Simulation summary

We ran r2SCANh on Ba4SeTe3 [Pmmm, orthorhombic] (-1.6% biaxial strain in the (001) plane) and found that its calculated smallest direct gap is 2.407 eV.
We ran BEEF-vdW on LiAlSe2 (lithium aluminum diselenide) [R-3m, rhombohedral] and found that its bulk modulus B_0 is 51 GPa.
We ran DFT (PBEsol) on SnCu3Rh6Si2 [Immm, orthorhombic] and found that its density of states within about 0.4 eV of the Fermi energy is 0.486 states/eV per atom, its Hill shear modulus is 80.47 GPa, its Young's modulus E in the Hill approximation is 216.5 GPa, its highest Gamma-point phonon wavenumber of the calculated cell is 291.9 cm^-1, its ΔE_mix vs. Fm-3m Rh2CuSi and Fm-3m Rh2CuSn is 8.639 meV per atom and its ν (Hill average) is 0.345.
We ran hybrid DFT (HSE06) on Al2Ag3Zn3 [P-62m, hexagonal] (remark: doubtful: it includes the strain energy of another functional's geometry) and found that its heat of formation is 0.06 eV per atom.
We ran hybrid DFT (HSE06) on HfZr2Ni [P4/mmm] and found that its mean atomic volume is 19.4 Å³ per atom.
We ran PET-OMAD-S (machine-learned potential) on NaCdP [P63/mmc] and found that its bulk modulus B_0 is 32 GPa.
When FeInLa2O6 [R-3, rhombohedral] is calculated with hybrid DFT (HSE06) (remark: not the ground state), the calculated E_gap is 3.37 eV.
We ran AM05 on AuTi2 [I4/mmm, tetragonal] and found that its density of states within about 0.2 eV of the Fermi energy is 0.507 states/eV per atom, its mean carrier speed at the Fermi energy is 3.805 10⁵ m/s, its Hill shear modulus is 54.64 GPa, its Young's modulus E in the Hill approximation is 145.9 GPa, its C11 is 223.3 GPa and its C12 is 75.36 GPa.
When HfTi2ZrO8 [Cmmm, orthorhombic] (on the lattice of ZrTi2GeO8) is calculated with DFT (r2SCAN), the calculated E_gap is 2.72 eV.
Experimentally, ZnO (P63mc) has a shear modulus of 44.2 GPa and a Young's modulus of 123 GPa. We ran DFT (PBEsol) on rocksalt zinc monoxide and found that its Hill shear modulus is 69.47 GPa, its Young's modulus E in the Hill approximation is 185.8 GPa, its C11 is 259.3 GPa, its C12 is 155.0 GPa, its C44 is 84.19 GPa and its highest Gamma-point phonon wavenumber of the calculated cell is 454.6 cm^-1.
We ran rMGGAC on NbNi2 [Cmcm] (+0.8% biaxial strain in the (001) plane) (remark: doubtful: the run may have ended in a false, metastable or unconverged electronic or spin state) and found that its density of states within about 0.2 eV of the Fermi energy is 0.618 states/eV per atom.
When Sc2AsO2 [I4/mmm, tetragonal] is calculated with DFT (r2SCAN), the mean atomic volume is 15.3 Å³ per atom.
We ran PET-MAD-S 1.6 (machine-learned potential) on Al4ZnIr5 [P4/mmm, tetragonal] and found that its lowest Γ-point phonon frequency excluding acoustic modes (imaginary reported as negative) is 62.39 cm^-1.
When BaB2ZrS3O3 [P1, triclinic] is calculated with r2SCAN+rVV10, the calculated smallest direct gap is 2.780 eV.
We ran DFT (r2SCAN) on Zr3Sc3Ru2Pt4 [I4/mmm] and found that its lowest Γ-point phonon frequency excluding acoustic modes (imaginary reported as negative) is -29.17 cm^-1.
When GaAl2PAs2 [I-4m2] is calculated with HSE06@PBE, the calculated smallest direct gap is 2.156 eV.